compound & functional & remark & result \\
\hline
GaAs/GaP0.625Sb0.375 on GaAs(110) & HSE06 + spin-orbit coupling & - & valence band lineup (GaAs measured from GaP₀.₆₂₅Sb₀.₃₇₅) -0.259 eV; calculated band gap E_g of GaAs 1.304 eV \\
GaAs/Hg₀.₅Mg₀.₅S₀.₈₇₅Te₀.₁₂₅ heterojunction, strained to Cd₀.₆₂₅Mg₀.₃₇₅S (110) & HSE06 + spin-orbit coupling & - & valence band lineup (GaAs measured from Hg₀.₅Mg₀.₅S₀.₈₇₅Te₀.₁₂₅) 0.890 eV; calculated band gap E_g of GaAs 0.870 eV; calculated band gap E_g of Hg₀.₅Mg₀.₅S₀.₈₇₅Te₀.₁₂₅ 1.637 eV \\
NaTaO₃/YScO₃ heterojunction, strained to AgTaO₃ (001) & a dielectric-dependent hybrid + spin-orbit coupling & - & valence band lineup (NaTaO₃ measured from YScO₃) -0.262 eV; calculated band gap E_g of NaTaO₃ 4.349 eV; calculated band gap E_g of YScO₃ 6.766 eV \\
LaGaO3/KTaO3 on KTaO3(001) & a dielectric-dependent hybrid + spin-orbit coupling & - & valence band lineup (LaGaO₃ measured from KTaO₃) 0.059 eV; calculated band gap E_g of LaGaO₃ 5.462 eV; calculated band gap E_g of KTaO₃ 3.775 eV \\
MgZnO (Mg content 6.25%)/MgZnO (Mg content 37.5%) heterojunction, strained to ZnO (0001) & HSE06 + spin-orbit coupling & this method failed a lab check: barrier for holes & valence band lineup (Mg₀.₀₆₂₅Zn₀.₉₃₇₅O measured from Mg₀.₃₇₅Zn₀.₆₂₅O) 0.308 eV \\
β-(Al₀.₂₅Ga₀.₇₅)₂O₃/β-AlIn₀.₂₅Ga₀.₇₅O₃ heterojunction, strained to β-AlIn₀.₂₅Ga₀.₇₅O₃ (001) & a dielectric-dependent hybrid + spin-orbit coupling & this method failed a lab check: barrier for holes & valence band lineup (β-(Al0.25Ga0.75)2O3 measured from β-AlIn0.25Ga0.75O3) 0.129 eV \\
β-(In₀.₁₂₅Ga₀.₈₇₅)₂O₃/β-AlIn₀.₂₅Ga₀.₇₅O₃ heterojunction, strained to β-Ga₂O₃ (001) & a dielectric-dependent hybrid + spin-orbit coupling & this method failed a lab check: barrier for holes & valence band lineup (β-(In0.125Ga0.875)2O3 measured from β-AlIn0.25Ga0.75O3) 0.143 eV \\
β-Al₀.₅In₀.₂₅Ga₁.₂₅O₃/β-Ga₂O₃ heterojunction, strained to β-Ga₂O₃ (010) & a dielectric-dependent hybrid + spin-orbit coupling & this method failed a lab check: barrier for holes & valence band lineup (β-Al₀.₅In₀.₂₅Ga₁.₂₅O₃ measured from β-Ga₂O₃) 0.099 eV \\
PbHfO3/BiInO3 on PrScO3(001) & a dielectric-dependent hybrid + spin-orbit coupling & - & valence band lineup (PbHfO₃ measured from BiInO₃) 0.056 eV; calculated band gap E_g of PbHfO₃ 3.424 eV; calculated band gap E_g of BiInO₃ 3.528 eV \\
Ba₀.₅Pb₀.₅Hf₀.₅Ti₀.₅O₃/SrSnO₃ heterojunction, strained to K₀.₅Na₀.₅NbO₃ (001) & a dielectric-dependent hybrid + spin-orbit coupling & - & valence band lineup (Ba₀.₅Pb₀.₅Hf₀.₅Ti₀.₅O₃ measured from SrSnO₃) 1.569 eV; calculated band gap E_g of Ba₀.₅Pb₀.₅Hf₀.₅Ti₀.₅O₃ 3.446 eV; calculated band gap E_g of SrSnO₃ 4.605 eV \\
LaScO₃/PbHf₀.₇₅Sn₀.₂₅O₃ heterojunction, strained to PbHf₀.₇₅Sn₀.₂₅O₃ (001) & a dielectric-dependent hybrid + spin-orbit coupling & - & valence band lineup (LaScO₃ measured from PbHf₀.₇₅Sn₀.₂₅O₃) -0.687 eV; calculated band gap E_g of LaScO₃ 6.106 eV; calculated band gap E_g of PbHf₀.₇₅Sn₀.₂₅O₃ 3.569 eV \\
MgZnO (Mg content 18.75%)/CdZnO (Cd content 6.25%) heterojunction, strained to Cd₀.₀₆₂₅Zn₀.₉₃₇₅O (0001) & HSE06 + spin-orbit coupling & this method failed a lab check: barrier for holes & valence band lineup (Mg₀.₁₈₇₅Zn₀.₈₁₂₅O measured from Cd₀.₀₆₂₅Zn₀.₉₃₇₅O) -0.176 eV \\
PbHfO₃/PbZr₀.₇₅Hf₀.₂₅O₃ heterojunction, strained to PrScO₃ (001) & a dielectric-dependent hybrid + spin-orbit coupling & - & valence band lineup (PbHfO₃ measured from PbZr₀.₇₅Hf₀.₂₅O₃) 0.049 eV; calculated band gap E_g of PbHfO₃ 3.424 eV; calculated band gap E_g of PbZr₀.₇₅Hf₀.₂₅O₃ 2.901 eV \\
Ba0.5Ca0.5Zr0.5Hf0.5O3/KTaO3 on Ba0.5Ca0.5Zr0.5Hf0.5O3(001) & a dielectric-dependent hybrid + spin-orbit coupling & - & valence band lineup (Ba₀.₅Ca₀.₅Zr₀.₅Hf₀.₅O₃ measured from KTaO₃) -0.468 eV; calculated band gap E_g of Ba₀.₅Ca₀.₅Zr₀.₅Hf₀.₅O₃ 5.796 eV; calculated band gap E_g of KTaO₃ 3.552 eV \\
KTaO₃/Sr₀.₅Pb₀.₅Hf₀.₅Ge₀.₅O₃ heterojunction, strained to SrTiO₃ (001) & a dielectric-dependent hybrid + spin-orbit coupling & - & valence band lineup (KTaO₃ measured from Sr₀.₅Pb₀.₅Hf₀.₅Ge₀.₅O₃) -1.002 eV; calculated band gap E_g of KTaO₃ 3.854 eV; calculated band gap E_g of Sr₀.₅Pb₀.₅Hf₀.₅Ge₀.₅O₃ 4.183 eV \\
KNbO3/SrSnO3 on KTaO3(001) & a dielectric-dependent hybrid + spin-orbit coupling & - & valence band lineup (KNbO₃ measured from SrSnO₃) 0.652 eV; calculated band gap E_g of KNbO₃ 2.902 eV; calculated band gap E_g of SrSnO₃ 4.530 eV \\
MgZnO (Mg content 18.75%)/MgZnO (Mg content 6.25%) heterojunction, strained to GaN (0001) & HSE06 + spin-orbit coupling & this method failed a lab check: barrier for holes & valence band lineup (Mg₀.₁₈₇₅Zn₀.₈₁₂₅O measured from Mg₀.₀₆₂₅Zn₀.₉₃₇₅O) -0.088 eV \\
BiInO3/KTaO3 on LaScO3(001) & a dielectric-dependent hybrid + spin-orbit coupling & - & valence band lineup (BiInO₃ measured from KTaO₃) 0.628 eV; calculated band gap E_g of BiInO₃ 3.501 eV; calculated band gap E_g of KTaO₃ 3.646 eV \\
La₀.₅Y₀.₅GaO₃/BaTi₀.₅Ge₀.₅O₃ heterojunction, strained to SrTiO₃ (001) & a dielectric-dependent hybrid + spin-orbit coupling & - & valence band lineup (La₀.₅Y₀.₅GaO₃ measured from BaTi₀.₅Ge₀.₅O₃) -0.275 eV; calculated band gap E_g of La₀.₅Y₀.₅GaO₃ 5.928 eV; calculated band gap E_g of BaTi₀.₅Ge₀.₅O₃ 4.408 eV \\
β-AlGaO₃/β-AlIn₀.₂₅Ga₀.₇₅O₃ heterojunction, strained to β-Al₁.₅Ga₀.₅O₃ (010) & a dielectric-dependent hybrid + spin-orbit coupling & this method failed a lab check: barrier for holes & valence band lineup (β-AlGaO₃ measured from β-AlIn₀.₂₅Ga₀.₇₅O₃) 0.064 eV \\
β-AlIn₀.₂₅Ga₀.₇₅O₃/β-Al₀.₂₅In₀.₂₅Ga₁.₅O₃ heterojunction, strained to β-Ga₂O₃ (001) & a dielectric-dependent hybrid + spin-orbit coupling & this method failed a lab check: barrier for holes & valence band lineup (β-AlIn₀.₂₅Ga₀.₇₅O₃ measured from β-Al₀.₂₅In₀.₂₅Ga₁.₅O₃) -0.134 eV \\
AlN/AlGaN (Al content 75%) heterojunction, strained to AlN (101̄0) & HSE06 + spin-orbit coupling & this method failed a lab check: barrier for holes & valence band lineup (AlN measured from Al₀.₇₅Ga₀.₂₅N) -0.247 eV \\
Ba₀.₅Pb₀.₅HfO₃/Sr₀.₅Pb₀.₅Zr₀.₇₅Sn₀.₂₅O₃ heterojunction, strained to LaScO₃ (001) & a dielectric-dependent hybrid + spin-orbit coupling & - & valence band lineup (Ba₀.₅Pb₀.₅HfO₃ measured from Sr₀.₅Pb₀.₅Zr₀.₇₅Sn₀.₂₅O₃) -0.368 eV; calculated band gap E_g of Ba₀.₅Pb₀.₅HfO₃ 3.998 eV; calculated band gap E_g of Sr₀.₅Pb₀.₅Zr₀.₇₅Sn₀.₂₅O₃ 4.206 eV \\
Ba₀.₅Ca₀.₅Sn₀.₅Ge₀.₅O₃/SrSn₀.₂₅Ti₀.₇₅O₃ heterojunction, strained to NdGaO₃ (001) & a dielectric-dependent hybrid + spin-orbit coupling & - & valence band lineup (Ba₀.₅Ca₀.₅Sn₀.₅Ge₀.₅O₃ measured from SrSn₀.₂₅Ti₀.₇₅O₃) -0.311 eV; calculated band gap E_g of Ba₀.₅Ca₀.₅Sn₀.₅Ge₀.₅O₃ 3.724 eV; calculated band gap E_g of SrSn₀.₂₅Ti₀.₇₅O₃ 3.898 eV \\